Computed values

We ran r2SCAN+rVV10 on K2Te (Fm-3m) and found that its static dielectric constant κ is 5.4.